First-principles data

r2SCAN meta-GGA predicts that ScPd$_2$AuZn$_2$ (No. 164) has a nearest-neighbour bond length d(Pd–Zn) of 2.68 angstrom, a nearest-neighbour bond length d(Au–Zn) of 2.74 angstrom and a nearest-neighbour bond length d(Sc–Pd) of 2.74 angstrom.

r2SCAN meta-GGA predicts that Ga5Sn2 (C2/m) has a NN Ga–Ga separation of 2.50 angstrom and a nearest-neighbour bond length d(Ga–Sn) of 2.90 angstrom.

r2SCAN meta-GGA predicts that Sr$_2$MnPt$_3$Sn$_4$ (No. 115) has an intraband plasma frequency of 4.21 eV, a Fermi velocity v$_F$ (rms) of 6.22 ×10⁵ m/s, a figure of merit ρ$_{0λ}$ of 17.8 ×10⁻¹⁶ Ω m², a minimum plasma frequency of 2.57 eV, a plasma frequency along the direction where it is highest of 4.82 eV and a best-axis ρλ of 13.5 ×10⁻¹⁶ Ω m².

r2SCAN meta-GGA predicts that YRh2Ga3 (P6/mmm) has an intensity reflection coefficient at 450 nm of 38 %, an intensity reflection coefficient at 550 nm of 43 %, an intensity reflection coefficient at 633 nm of 42 % and an intensity reflection coefficient at 650 nm of 46 %.

r2SCAN meta-GGA predicts that Zr$_2$CoAu (No. 123) has a hyperbolic bandwidth of 0.00 eV and an average imaginary part of the interband relative permittivity (800–2500 nm) of 42.

r2SCAN meta-GGA predicts that Zr$_4$CrZn$_3$ (No. 123) has a volume-specific absorption cross-section σ$_{abs}$/V of a small sphere in H₂O (400–700 nm) of 12 μm²/μm³ and a volume-specific absorption cross-section σ$_{abs}$/V of a small sphere in H₂O (700–1350 nm) of 4.7 μm²/μm³.

r2SCAN meta-GGA predicts that SrPdAuSi$_2$ (No. 119) (remark: metallic, and in good metals electrons carry most of the heat) has an electronic part of the thermal conductivity at 300 K derived from the electrical resistivity via the W–F law of 35 W/m·K, a K/μ of 2.13, a longitudinal speed of sound of 4.61 km/s, a shear wave velocity of 2.48 km/s, a v$_m$ of 2.76 km/s, a Debye temp. of 308 K and a lower limit of lattice thermal conductivity of 0.74 W/m·K.

r2SCAN meta-GGA predicts that La2Pd2Ga3 (C2/m) has a n(Ga 4s) per atom summed over filled states of 1.1, an occupied Ga 4s band center relative to the Fermi level of -6.44 eV, a n(Ga 4p) per atom summed over filled states of 2.0 and an occupied Ga 4p band center relative to the Fermi level of -2.68 eV.

r2SCAN meta-GGA gives hexagonal praseodymium trihydroxide a n(Pr 5d) per atom summed over filled states of 1.2, a normalized first moment of the occupied Pr 5d projected density of states about the VBM of -2.63 eV, a n(O 2p) per atom summed over filled states of 4.9, a normalized first moment of the occupied O 2p projected density of states about the VBM of -2.31 eV, a n(H 1s) per atom summed over filled states of 0.3 and a normalized first moment of the occupied H 1s projected density of states about the VBM of -5.13 eV.

HSE06 hybrid DFT gives SrNp(PO$_4$)$_2$ (No. 64) a computed minimum direct band gap of 3.85 eV.

r2SCAN shifted to the HSE06 gap gives Al$_2$AmS$_4$ (No. 66) a refractive index in the long-wavelength limit of 2.23, an optical dielectric constant of 4.96, a n at 589 nm of 2.35, a zero-frequency electronic birefringence Δn(0) of 0.012, a Δn at 589 nm of 0.023 and a photon energy at which the direct absorption coefficient reaches 1 μm⁻¹ of 2.44 eV.

r2SCAN+SOC predicts that Na$_2$AgYCl$_6$ (No. 146) has a r2SCAN band gap with spin-orbit coupling of 4.15 eV.